First-principles data

alpha-Al₂O₃ (#167), nitrogen-on-oxygen substitution (NO), charge 0, spin 1/2, about C2 symmetry, nucleus: Al with 6 O at 1.85 to 2.02 Å, 4.69 Å from the atom with the most spin, mean of 2 alike; DD-PBE0 on HSE06 geometries (remark: the isotropic part lacks core polarization); isotropic hyperfine parameter a for ²⁷Al 2.72 MHz; ²⁷Al dipolar hyperfine coupling b (A∥ = a_iso + 2b) 0.70 MHz